Simulation summary

PBEsol run on face-centered cubic Rh, migration of the Pt_Rh–V_Rh pair, path: the lowest for long-range travel (remark: a rival form or path lies close; this method missed its lab check) finished: lowest eigenvalue of the saddle-point elastic dipole tensor relative to the orientation-averaged ground state (positive for lattice expansion) = -0.7 eV, ΔP2 (ΔP1 ≤ ΔP2 ≤ ΔP3), principal values of the saddle-point elastic dipole minus the orientation-averaged ground-state dipole, positive = expansive = 2.1 eV, ΔP_max, largest principal elastic dipole of the transition state after subtracting the orientation-averaged ground-state dipole (positive for dilatation of the crystal) = 14.3 eV
rev-vdW-DF2//r2SCAN+rVV10 run on clean GaN(000-1)-2×2 with Ga adatoms, reaction Al(CH3)3(g) → Al(CH3)2* + CH3* (dissociative adsorption; Al(CH3)2 goes to the N rest atom and CH3 to the Ga adatom) at an adatom and the nearest rest atom (bare Ga and bare N), 1.05 nm² cell (remark: not checked against measurements) finished: adsorption energy of the reactant before it reacts (negative values mean binding) = -2.37 eV, energy of the product relative to the separated reactants = -3.47 eV
r2SCAN+rVV10//rev-vdW-DF2 run on the reaction MoOI4* → MoI4* + O* on Si-terminated hexagonal MoSi2(10-11) (remark: the same calculation in rev-vdW-DF2 missed its lab check; the saddle has no imaginary mode on a rigid slab; further bonds break past the saddle) finished: barrier height from the adsorbed reactant to the transition state = 0.28 eV, transition-state energy relative to the gas-phase reactant = -4.11 eV
r2SCAN run on α-Al₂O₃, Co_Al, charge 0, atom: O with 3 Al at 1.85 to 1.96 Å and 1 Co at 1.92 Å, 1.9 Å from the defect finished: O Bader charge q (ground state) = -1.49 e, change in O Bader charge relative to the perfect crystal = 0.18 e
transition-state theory on PBEsol with r2SCAN+rVV10's prefactor run on one Ru atom adsorbed on Mo(110) containing 25 at.% Ru in the topmost layer (remark: not checked against measurements; the added element's arrangement is assumed) finished: single-path hopping rate in the most favorable direction at 25 °C = 0.0021 s⁻¹, single-path hopping rate in the most favorable direction at 100 °C = 2.2 s⁻¹, single-path hopping rate in the most favorable direction at 250 °C = 5700 s⁻¹, single-path hopping rate in the most favorable direction at 400 °C = 450000 s⁻¹
r2SCAN-D4//ωB97X-D3(BJ) run on the gas-phase dissociative electron attachment e⁻ + AlH2(vinyl) → AlH2 + C2H3⁻ (remark: not checked against measurements) finished: minimum energy thermochemically required for the reaction at 0 K = 3.13 eV
ωB97M-V/SMD//B3LYP-D4 with no outer waters run on aqueous [In(NH₃)(H₂O)₅]³⁺ ion, geometry: octahedral, multiplicity: 1 finished: In–N(ammine) Wiberg bond order = 0.43, smallest Wiberg bond order among the In–OH2 bonds = 0.31, greatest In–Ow Wiberg index among the water ligands = 0.32
PBE0-D3(BJ) run on gaseous Cu(hfac)(PH3), hfac: hexafluoroacetylacetonato finished: Cu-O bond distance, center to ligand = 1.964 angstrom, Cu-P bond distance, center to ligand = 2.119 angstrom, IAO charge on the central Cu = 0.66 e, QTAIM atomic charge q(Cu) at the central atom = 0.59 e
transition-state theory on r2SCAN+rVV10 run on methylated a-SiO₂ (SiOCH model) with 2.8 Si-CH₃ and 1.4 OH per nm², butanal adsorbed, 1.45 nm² surface unit cell, gas-phase pressure of 10 Pa (remark: not checked against measurements; one patch of a glass that a learned potential made; the slab may have a lower form) finished: log10 of the equilibrium fractional coverage of the molecular (non-dissociated) precursor state at 250 °C, ignoring its reactions = -5.9
transition-state theory on r2SCAN+rVV10 run on bare (0001) face of ruthenium, reaction [C4H10O3P]* + HfI4 → I* + [C4H10O3P]HfI3* at a full inhibitor layer of butylphosphonic acid (bound by BuPO3H2 → PC4H10O3* + ½ H2; 5.7 per nm²), less one molecule per cell,, 1.57 nm² surface unit cell, gas-phase pressure of 10 Pa (remark: not checked against measurements; a chelated product may be lower; from a constrained structure, not a true saddle; includes a rearrangement of the surface; the reference layer relaxed to a lower form; the top may be a constrained point on the way into the layer; with estimated vibrations) finished: log10 of the rate constant of the reverse reaction in s⁻¹ at 250 °C = -12.5
scalar-relativistic r2SCAN run on single gas-phase pair of neutral V and Se atoms, lowest-energy state found, classical scattering from the repulsive branch, Se incident on V at rest, as a function of laboratory energy (remark: not checked against measurements) finished: nuclear stopping cross section at 255 eV = 467 eV Å², nuclear stopping cross section at 765 eV = 859 eV Å², nuclear stopping cross section at 2550 eV = 1440 eV Å², nuclear stopping cross section at 7651 eV = 2160 eV Å²
HISS run on InGaZnO₄ (P2/m), Re_Ga, ordered-cation model, N↑ − N↓ equivalent to 0 μB at q = +4 and 1 μB at q = +3 (remark: an unsure charge correction; such values missed their lab check) finished: reorganization energy in charge state +4, from the optimized geometry of charge state +3 = 1.06 eV, S (q = +4, from the q = +3 geometry) = 45, effective harmonic phonon energy of the q = +4 potential energy curve in the +4/+3 configuration coordinate diagram = 19 meV, reorganization energy in charge state +3, from the optimized geometry of charge state +4 = 1.17 eV, S (q = +3, from the q = +4 geometry) = 44, effective harmonic phonon energy of the q = +3 potential energy curve in the +4/+3 configuration coordinate diagram = 23 meV
r2SCAN-D4//PBE0-D3(BJ) run on gas-phase reaction LaCl3(NH2Me) → LaCl3 + MeNH2 (remark: not checked against measurements) finished: ΔH_diss(298 K) of the bond = 123.7 kJ/mol
PBEsol on HSE06 geometries run on β-Si₃N₄, Cr_Si, charge +1, spin 1/2, about Cs symmetry, nucleus: N with 2 Si at 1.76 to 1.77 Å and 1 Cr at 1.77 Å, 1.77 Å from the atom with the most spin, mean of 3 alike finished: isotropic part of the nitrogen-14 hyperfine tensor = -5.78 MHz, ¹⁴N anisotropic hyperfine constant b (A∥ = a + 2b) = -2.02 MHz, ¹⁴N quadrupole coupling constant e²qQ/h = -0.48 MHz, Voronoi atomic spin population ρ = -0.021 electrons
r2SCAN+rVV10//rev-vdW-DF2 run on SiF₃N(CH₃)₂* decomposition to SiF₂N(CH₃)₂* + F* on the Si termination of C49-TiSi₂(021) in the a < c < b cell setting (remark: the same calculation in rev-vdW-DF2 missed its lab check; DFT didn't follow the whole path) finished: barrier height from the adsorbed reactant to the transition state = 0.52 eV, transition-state energy relative to the gas-phase reactant = -0.04 eV
r2SCAN with HSE06 band edges run on wurtzite AlN (P6₃mc), Si_N (remark: a further charge may be stable; this method missed its lab check) finished: most positive stable charge = 5 e, lowest thermodynamically stable charge state = -1 e
LAK on r2SCAN geometries run on amorphous In-Ga-Zn-O (In:Ga:Zn = 2:1:1), O atom (neighbours Ga at 1.98 Å (which has 4 O), Zn at 2.02 Å (3 O), In at 2.17 Å (5 O), In at 2.25 Å (6 O); 2.52 Å from the defect) at an O vacancy (charge +1; the missing O was bonded to 2 In and 2 Zn; nearest metals Zn at 1.9 Å, Zn at 2.0 Å, In at 2.4 Å, In at 2.5 Å and Ga at 3.3 Å) (remark: not checked against measurements; a learned potential made the glass; it may ionize in a larger cell; this form is never the stable one in HSE06) finished: ¹⁷O Fermi contact term = -83.0 MHz, smallest-magnitude principal component of the oxygen-17 hyperfine interaction = -77.0 MHz, intermediate-magnitude ¹⁷O A-tensor principal component = -77.0 MHz, largest-magnitude principal value of the ¹⁷O hyperfine tensor = -96.0 MHz
r2SCAN+rVV10 run on 2L MoS₂ (3R, AbA/BcB), εxx = εyy = -2%, atomic planes listed from the bottom, A/B/C for anions and a/b/c for cations (remark: not checked against measurements) finished: electron transfer from the bottom layer to the top layer = 1.48 ×10¹² cm⁻²
ωB97M-V/SMD//B3LYP-D4 run on second transition state in the aqueous cleavage of the Si-Si bond of Si(SiH3)2F-SiH3 (a cluster model of silicon) by HF, 3 further explicit waters, etchant at 1 mol/L, associative path; at this point: Si-Si breaks and H transfer (remark: the vibrations don't confirm a saddle) finished: Si-Si Wiberg bond order (bond to the leaving group) = 0.20, IAO partial charge of the central Si = 1.08 e, q_IAO(leaving Si) = -0.19 e
ωB97X-D3(BJ) run on gaseous InCl3(PMe3)⁺, doublet, in loosely held pieces, cation of: trichloro(trimethylphosphine)indium finished: Hirshfeld partial charge on indium = 0.70 e, min. signed Hirshfeld charge on one Cl atom = -0.19 e, max. Hirshfeld charge on one Cl atom = -0.15 e, Hirshfeld spin population on the In atom = 0.01, lowest Hirshfeld atomic spin density among the Cl atoms = 0.00, maximum Hirshfeld atomic spin population for Cl = 0.04
transition-state theory on r2SCAN+rVV10 run on a-HfSiO₄, reaction Si-O + H2O → Si-OH + H-O of one molecule with one Si-O bond, one representative site, d(Si–O) = 1.62 Å, ∠Si–O–Si = 140°, attacked Si bound to 4 O, leaving O to 2 Si (remark: not checked against measurements; a learned potential made the glass; other bonds change too; the search is unsure in glasses with a metal; the highest of 2 saddles; rough, as the saddle's unstable mode wasn't resolved; no tunnelling or back reaction) finished: lg r at 400 °C (reaction frequency r per bond in s⁻¹, gas uptake equilibrated at 1 bar) = -8.5, lg r at 900 °C (reaction frequency r per bond in s⁻¹, gas uptake equilibrated at 1 bar) = -2.3
ωB97X-D3(BJ) run on reactant complex of the gas-phase reaction Si(CH3)2(N(CH3)2)2 + B(OH)(OSiH3)2 → Si(CH3)2(N(CH3)2)(OB(OSiH3)2) + HN(CH3)2, singlet; second reactant: a molecular model of boron's hydroxyl; surface modeled: silica finished: H-N internuclear distance for the bond formed in going from reactants to products = 1.76 angstrom, MBO of the H–N bond that forms in the reaction = 0.12
rev-vdW-DF2 run on CH₃CHCH₂ bound to the (001) face of β-Mo₂N terminated by both molybdenum and nitrogen finished: shortest C-Mo distance (adsorbate C, surface Mo) = 2.24 angstrom, shortest H-Mo distance (adsorbate H, surface Mo) = 2.01 angstrom, longest C-H bond length in the adsorbate = 1.17 angstrom, length of the longest C-C bond within the adsorbed species = 1.52 angstrom
LAK on r2SCAN geometries run on amorphous In-Ga-Zn-O (In:Ga:Zn = 4:2:3), O atom (bonded to 2 In and 2 Zn at 1.92 to 2.53 Å), defect-free quenched configuration #4 (remark: such values missed their lab check; a learned potential made the glass) finished: NQCC C_Q for ¹⁷O = 3.20 MHz
PBEsol run on diffusion of the Co vacancy along the coincidence interface of Si-terminated CoSi2(111) with N-terminated WC-type TaN(0001), 7:12 coincidence cell, rotation angle 10.9°, TaN strained by -2.2% and -2.2% (remark: the same calculation in r2SCAN missed its lab check; an idealized interface; a lower structure may exist; the clean interface may be only metastable) finished: activation energy for migration along [1̄01] = 1.58 eV, activation energy for migration along [12̄1] = 1.58 eV, excess migration barrier over bulk for the easiest direction = -0.98 eV, migration barrier in the easiest direction minus the bulk's, plus the segregation energy = -2.14 eV
r2SCAN-D4/SMD//B3LYP-D4 with no outer waters run on aqueous conversion of [Cd(C2H7NO)(H2O)4]²⁺ (octahedral, singlet, ligand bound by 1 alcohol OH and 1 amine N, protonated at coordinated alcohol O) to [Cd(C2H7NO)(H2O)5]²⁺ (octahedral, singlet, ligand bound by 1 amine N, protonated at alcohol O), balanced by liquid water; ligand, in any protonation state: ethanolamine (remark: not checked against measurements) finished: standard Gibbs free energy change at 25 °C = 12.9 kJ/mol
LAK on r2SCAN geometries run on amorphous Ga-Zn mixed oxide with a molar Ga-to-Zn ratio of 1:2, O atom (bonded to 1 Ga and 3 Zn at 1.85 to 2.17 Å), defect-free quenched configuration #2 (remark: such values missed their lab check; a learned potential made the glass) finished: NQCC C_Q for ¹⁷O = 2.27 MHz
r2SCAN+rVV10 run on a free-standing (111) film of 2 cation layers cut from polar orthorhombic (Pca21) HfO2, polar axis c, with 4 H2O taken up on each face per 45 Å² cell (remark: not checked against measurements) finished: mean bond distance to the cations for 2-coordinate OH on the negatively polarised face = 2.13 angstrom, mean net charge from Bader analysis of OH with 2 cation neighbours on the polarisation's negative face = -0.68 e, mean Bader charge of H2O bound to no cations (at the polarization's negative face) = 0.00 e, mean bond length ⟨d⟩ between H₂O and its 1 cation neighbour on the face with negative bound charge = 2.32 angstrom, average Bader charge of H₂O coordinated to 1 cation on the negatively polarized surface = 0.02 e
PBEsol on HSE06 geometries run on diamond cubic Si (Fd-3m), Cd on Si's site, charge -1, spin 1/2, about Cs symmetry (remark: sensitive to the k-mesh) finished: spin population summed over all Cd atoms = 0.10 electrons, spin population summed over all Si atoms = 0.90 electrons
transition-state theory on r2SCAN+rVV10 run on bare (0001) face of cobalt, reaction [C5H14NSi]* + CoCp2 → C5H5* + [C5H14NSi]Co(C5H5)* (CoCp2 = bis(cyclopentadienyl)cobalt) at a full inhibitor layer of (dimethylamino)trimethylsilane (bound by SiMe3(NMe2) → SiC5H14N* + ½ H2; 2.0 per nm²), less one molecule per cell,, 1.47 nm² surface unit cell, gas-phase pressure of 10 Pa (remark: not checked against measurements; from a constrained structure, not a true saddle; with estimated vibrations) finished: log10 of the prefactor of the reaction from the adsorbed state in s⁻¹ at 250 °C = 11.2, lg(k/s⁻¹) for the reaction starting from the adsorbed state, 250 °C = -11.4
r2SCAN run on zinc-blende AlAs (F-43m), Sn on Al's site, charge +1 finished: d_Sn–As (4 nearest As) = 2.60 angstrom, k_stretch(Sn–As) for the 4 nearest As atoms = 6.5 eV/Å²
r2SCAN with semicore states run on amorphous In-Ga-Zn-O (In:Ga:Zn = 1:3:2), Ga atom (bonded to 4 O at 1.80 to 1.89 Å), defect-free quenched configuration #3 (remark: such values missed their lab check; a learned potential made the glass) finished: NQCC C_Q for Ga-71 = 24.0 MHz